When Ba4CaBi2O2 (P4/mmm, no. 123) is calculated with r2SCAN meta-GGA, the mean electron effective mass is 0.14 electron masses.
We ran rMS-RPBEl on LuAgOSe (P4/nmm, no. 129) and found that its mean electron effective mass is 0.18 electron masses.
We ran r2SCAN+D4 on ordered Al0.75Ga0.25Se2 (P1, no. 1) and found that its mean electron effective mass is 0.33 electron masses.
When Zn4SSeTe2 (P3m1, no. 156) is calculated with r2SCAN meta-GGA, the mean electron effective mass is 0.15 electron masses.